Task: estimate the PBE result for hexagonal CrSi₂ (under biaxial strain of -1.5% in the (0001) plane).
Answer: strain energy E_s 7.681 meV atom⁻¹ and half-trace of the in-plane stress tensor (compression negative) -6.761 GPa